First-principles data

Within DFT (PBEsol), Ga2NP in P3m1 is found to have a formation enthalpy of -0.2 eV per atom.
Ge at the Si position (next to 2 Co and 2 Ni) in orthorhombic Co3NiSi8 in Cmmm, #65 (12.5% Ge doping) was studied in DFT (PBEsol), where its density of states N(E) averaged over approximately EF ± 0.4 eV equals 0.281 states/eV per atom.